LAK on r²SCAN geometries predicts that GaP (space group F-43m) doped with 3.9×10²⁰ cm⁻³ Sn occupying 1.56% of the Ga sublattice (periodic charge-neutral doping, pristine r2SCAN lattice constants, SOC not included) (remark: not checked against measurements) has a Fermi level above the conduction band edge (undoped host with as many electrons in rigid bands) of 0.138 eV and a density of states at the Fermi level (undoped host with as many electrons in rigid bands) of 4.5e+21 per eV per cm³. r²SCAN gives Sn substituting for Ir in iridium monosilicide (IrSi) in Pnma, no. 62 (remark: not checked against measurements) a solution energy (against bulk Sn and bulk Ir) of 2.21 eV. r²SCAN on r²SCAN+rVV10 geometries gives intact adsorbed SiMe3(OEt) on hydroxylated α-Al2O3(0001), with 15.3 bridging OH per nm² (coverage 0.73 per nm²) a shift of the vacuum level by the adsorbate (relative to the adsorbate-free surface) of -0.21 eV. r²SCAN with semicore states gives an In atom (bonded to 6 O at 2.12 to 2.32 Å) in amorphous ternary oxide containing indium and zinc in a mole ratio of 5 to 1 (pristine structure from quench run 5) (remark: such values missed their lab check, which had only other elements; a learned potential made the glass) a quadrupole coupling C_Q of ¹¹⁵In of -158 MHz. RPBE//rev-vdW-DF2 gives the elementary step AlHI* → AlH* + I* on the Al/Cu-terminated η2-CuAl(001) surface, with cell axes ordered b < c < a an activation barrier from the adsorbed reactant of 0.31 eV. r²SCAN+rVV10 + harmonic transition-state theory on rescaled r²SCAN geometries and vibrations predicts that migration of the O interstitial in Ta5N6 in P63/mcm, no. 193 (parallel to [001], where diffusion is fastest) (remark: not checked against measurements; the real crystal is probably full of vacancies, unlike this ideal one; a lower path may have been missed; most of the impurity would be trapped at vacancies, so a measured diffusivity would be lower) has a log10 of the diffusivity in m²/s (100 °C) of -33.1, a log10 of the diffusivity in m²/s (400 °C) of -21.0, a log10 of the diffusivity in m²/s (800 °C) of -15.4, an activation energy of diffusion (Arrhenius slope at 400 °C) of 2.01 eV and a log10 of the diffusion prefactor D0 in m²/s (400 °C) of -6.0. r²SCAN with semicore states predicts that an O atom (bonded to 3 Ga at 1.82 to 1.90 Å) (the lower in coupling of 2 such) in amorphous In-Ga oxide (In:Ga = 1:5) (defect-free, quenched sample 4) (remark: such values missed their lab check; a learned potential made the glass) has a quadrupole coupling C_Q of ¹⁷O of 3.91 MHz. r²SCAN predicts that an interfacial As dangling bond (two Ga and one As back-bond) in Al₂O₃ on As-terminated GaAs(001) (1.2 Å into the GaAs from interface 1, the upper As-terminated (001) face of GaAs against Al2O3, total charge 0, reaction: among the atoms of As• + HCl, a step that breaks Cl-H and forms As-H) (remark: one path at one site in one model; not checked against measurements) has a reaction energy (final less initial state) of -1.77 eV. binary-encounter-Bethe (BEB) theory on G0W0 levels//ωB97X-D3(BJ) predicts that gaseous InCl2Br (name: bromodichloroindium) (remark: not checked against measurements) has a total electron-impact ionization cross section at 12 eV of 0.171 Å², a total electron-impact ionization cross section at 15 eV of 2.34 Å², a total electron-impact ionization cross section at 20 eV of 5.98 Å², a total electron-impact ionization cross section at 30 eV of 10.4 Å², a total electron-impact ionization cross section at 50 eV of 13.9 Å² and a total electron-impact ionization cross section at 70 eV of 14.5 Å². B2GP-PLYP-D3(BJ)//ωB97X-D3(BJ) gives the gas-phase dissociation Zr(OMe)4(NHMe2) → Zr(OMe)3(NHMe2) + OCH3 (remark: not checked against measurements) a bond dissociation energy at 0 K of 4.93 eV. r²SCAN+rVV10 gives W_3 adsorbed on TMS-functionalized α-cristobalite SiO2(101) (2.4 O-TMS and 2.4 OH groups per nm²) (lowest in energy among the heaped or upright isomers) (remark: may include a change of the surface itself; an atom lies within the surface) a shortest W-W distance within the cluster of 2.21 Å, a shortest distance to a surface H atom of 2.29 Å, a net Bader charge on the cluster of 0.37 e, a net Hirshfeld spin moment on the cluster of 0.0 μB and an adhesion energy against the free cluster frozen in this shape (positive if bound) of 1.96 eV. rev-vdW-DF2 gives the surface step NH2* + O* ⟶ NH* + OH* on NiAl(100) terminated by Al (remark: this method missed its lab check) an activation barrier from the separately adsorbed reactants of 1.32 eV. LAK on r²SCAN geometries gives a Zn atom (bonded to 6 O at 1.96 to 2.47 Å) in amorphous ternary oxide containing gallium and zinc in a mole ratio of 2 to 1 (pristine structure from quench run 5) (remark: such values missed their lab check; a learned potential made the glass) a quadrupole coupling C_Q of ⁶⁷Zn of -23.2 MHz. one-shot HSE06 on r²SCAN+rVV10 orbitals and geometries predicts that a free-standing (100) film of 6 cation layers cut from antipolar orthorhombic (Pbca) ZrO2 (indexed on a 10.1 × 5.3 × 5.1 Å cell, with 1 × (O added as a peroxide) on each face per 27 Å² cell) (remark: not checked against measurements; the bare film is only metastable) has an energy change from the bare film (per O added as a peroxide, taking up O2, negative if favorable) of 0.277 eV and a change in ionisation energy from the bare film (from the bulk band edge, mean of both faces) of 0.05 eV. RPBE predicts that Ge solute at the Σ9(221)[1-10] STGB in fcc Rh (1 solute atom per 0.87 nm²) (remark: only its sign in r2SCAN was checked against measurements) has a Rice-Wang change in the work of separation per solute atom (negative if embrittling) (solute at its most stable site on either fracture surface) of -0.86 eV. DD-PBE0 on HSE06 geometries gives Bi on Si's site in diamond cubic Si in Fd-3m (charge 0, spin 1/2, about Td symmetry, nucleus: Si with 4 Si at 2.35 to 2.36 Å, 5.78 Å from the atom with the most spin, mean of 12 alike) (remark: the cell is far too small for this state) a net spin on the atom (in its Voronoi cell) of 0.004 electrons.